r2SCAN gives Y6Co2Sn in Immm a ΔE<sub>f</sub> of -0.28 eV per atom.
r2SCAN gives GaAlSi2O6 in Fmm2 a V/N of 16.8 A^3/atom.